First-principles data

Formula & Symmetry & Functional & Remark & Result \\
\hline
Ti8C5 & R-3m & optB88-vdW//rev-vdW-DF2 & not checked against measurements & enthalpy of formation at 298 K (harmonic approximation) -0.815 eV atom⁻¹ \\
Magnéli phase Ti6O11 & - & RPBE//rev-vdW-DF2 & not checked against measurements; has imaginary modes; its phonons are doubtful; open d shells are described poorly without a U; a lower electronic state may exist & enthalpy of formation at 298 K from solid Ti and O2 gas at 1 bar (harmonic approximation) -2.792 eV atom⁻¹ \\
δ′-NbN & P63/mmc & optB88-vdW//rev-vdW-DF2 & not checked against measurements & enthalpy of formation at 298 K from solid Nb and N2 gas at 1 bar (harmonic approximation) -1.295 eV atom⁻¹ \\
V5Si3 & I4/mcm & optB88-vdW//rev-vdW-DF2 & - & enthalpy of formation at 298 K (harmonic approximation) -0.493 eV atom⁻¹ \\
pentascandium octachloride (Sc5Cl8) & C2/m, no. 12 & RPBE//rev-vdW-DF2 & not checked against measurements; has imaginary modes; open d shells are described poorly without a U & enthalpy of formation at 298 K from solid Sc and Cl2 gas at 1 bar (harmonic approximation) -1.695 eV atom⁻¹ \\
pyrite-type SiP2 & Pa-3 & rev-vdW-DF2 & not checked against measurements & heat of formation at 298 K from solid silicon and black phosphorus, with harmonic phonons -0.149 eV atom⁻¹ \\
Mo8O23 & P2/c & rev-vdW-DF2 & not checked against measurements; its phonons are doubtful & enthalpy of formation at 298 K from solid Mo and O2 gas at 1 bar (harmonic approximation) -2.050 eV atom⁻¹ \\
Ti3Si & P42/n & r²SCAN+rVV10//rev-vdW-DF2 & - & enthalpy of formation at 298 K (harmonic approximation) -0.548 eV atom⁻¹ \\
RhB & P63/mmc & r²SCAN+rVV10//rev-vdW-DF2 & not checked against measurements & enthalpy of formation at 298 K (harmonic approximation) -0.451 eV atom⁻¹ \\
epsilon-dititanium nitride & - & optB88-vdW//rev-vdW-DF2 & not checked against measurements & enthalpy of formation at 298 K from solid Ti and N2 gas at 1 bar (harmonic approximation) -1.432 eV atom⁻¹ \\
cubic cuprous nitride & - & r²SCAN+rVV10//rev-vdW-DF2 & not checked against measurements & enthalpy of formation at 298 K from solid Cu and N2 gas at 1 bar (harmonic approximation) 0.242 eV atom⁻¹ \\
intermetallic VZn3 & Pm-3m, no. 221 & RPBE//rev-vdW-DF2 & not checked against measurements & enthalpy of formation at 298 K (harmonic approximation) -0.033 eV atom⁻¹ \\
intermetallic Rh4Al13 & C2/m, no. 12 & r²SCAN+rVV10//rev-vdW-DF2 & - & enthalpy of formation at 298 K (harmonic approximation) -0.636 eV atom⁻¹ \\
RuO4 & P-43n & rev-vdW-DF2 & not checked against measurements & enthalpy of formation at 298 K from solid Ru and O2 gas at 1 bar (harmonic approximation) -0.728 eV atom⁻¹ \\
Ta2P (tantalum phosphide) & Pnnm, no. 58 & rev-vdW-DF2 & not checked against measurements & heat of formation at 298 K from solid tantalum and black phosphorus, with harmonic phonons -0.745 eV atom⁻¹ \\
Mn5Si3-type pentatitanium trisilicide & - & rev-vdW-DF2 & - & enthalpy of formation at 298 K (harmonic approximation) -0.764 eV atom⁻¹ \\